Computed values

Calculations on Cs2Mg2SbBi [P4mm] with DFT (PBEsol) yield a hole mass (harmonic mean over directions) of 0.438 m_e, a shear modulus (Hill average) of 11.86 GPa, a Young's modulus (Hill average) of 29.22 GPa, an elastic constant C11 of 44.60 GPa and an elastic constant C12 of 6.22 GPa.